Calculated properties

Task: estimate the DFT (r2SCAN) result for a (11-20)-oriented InB2P2As surface (P3m1, No. 156) (thickness t = 5.2 Å).
Answer: VBM depth below vacuum 4.58 eV

Q: What does hybrid DFT (HSE06) give for ordered Ag2SiSe0.5S0.5Te2 (Cm, No. 8)?
A: The ΔEf is -0.22 eV atom⁻¹.

Task: estimate the r2SCAN+SOC result for Pb replacing Nb in Mo8Nb2Hf (C2/m, No. 12) (16.7% Pb substitution).
Answer: density of electronic states g(E) within roughly 0.4 eV on either side of the Fermi level 0.588 states/eV per atom

Q: What does r2SCAN+rVV10 give for SnPdAuAg (F-43m, No. 216)?
A: The cell volume per atom is 17.4 A^3/atom.

Task: estimate the DFT-LDA result for C40 niobium disilicide (P6422, No. 181).
Answer: density of electronic states g(E) within roughly 0.2 eV on either side of the Fermi level 0.380 states/eV per atom

Task: estimate the DFT (r2SCAN) result for Cd replacing Bi (site 2 of 2) in ZrBi2CaO6 (R3, No. 146) (on 1 of 8 sublattice sites).
Answer: cell spin magnetic moment 1 μ_B and highest spin magnetic moment among all atomic sites 0.083 μ_B

Task: estimate the r2SCAN+SOC result for Sc6Bi3Te2S (C2/m) (remark: doubtful: it includes the strain energy of another functional's geometry).
Answer: ΔEf -1.16 eV atom⁻¹

Q: What does DFT (r2SCAN) give for Ca substituting for Ba in Ba2Ag3GaAl4 (C222) (1 in 6)?
A: The a is 6.402 Å, the lattice parameter b is 6.440 Å, the lattice parameter c is 11.14 Å, the ⟨d⟩ from the doped site to its 16 NNs is 3.481 Å and the relative variation of the volume per atom is -2.123 %.

Q: What does AM05 give for a neutral native Al interstitial in AlPtSc (Pnma, No. 62) (periodic cell with 24 atoms)?
A: The density of electronic states g(E) within roughly 0.4 eV on either side of the Fermi level is 0.526 states/eV per atom.

Q: What does DFT (r2SCAN) give for In3Ti3Sc (P63/m, No. 176)?
A: The ΔEf is -0.25 eV atom⁻¹.

Q: What does DFT (PBEsol) give for sodium tetrathiotantalate (I-42m, No. 121)?
A: The hole effective mass (harmonic mean over directions) is 3.447 m0, the G_VRH is 5.75 GPa, the Hill-averaged Young's modulus is 15.97 GPa, the elastic stiffness c11 is 32.06 GPa and the elastic stiffness c12 is 20.06 GPa.

Task: estimate the DFT (PBEsol) result for neutral antisite Cu on the Ge sublattice in Cu5Ge (Cmmm, No. 65) (periodic cell with 36 atoms).
Answer: density of electronic states g(E) within roughly 0.4 eV on either side of the Fermi level 0.323 states/eV per atom